Simulation summary

Q: What does TASK give for KGeP [No. 160]?
A: The electron effective mass is 0.35 m_0.